{"formula": "OH-terminated amorphous SiO2 (4.1 OH nm⁻²)", "case": "C atom (in C3H10N, which has no bond to the surface; bonded to 3 H and C) of reacted HNEtMe (turned into C3H10N (with H from the slab, with no bond to the surface)), adsorption density 0.69 nm⁻²", "xc": "r2SCAN ΔSCF on r2SCAN+rVV10 geometries", "remark": "not checked against measurements; one small patch, and a learned potential made the glass; the surface is metastable, as it has a lower form; other products may be lower", "core-level C 1s binding-energy shift (relative to C bonded to 3 H and C in gaseous HNEtMe) [eV]": 0.32, "initial-state part of the C 1s shift (relative to C bonded to 3 H and C in gaseous HNEtMe) [eV]": 1.04, "final-state (screening) part of the C 1s shift (relative to C bonded to 3 H and C in gaseous HNEtMe) [eV]": -0.72}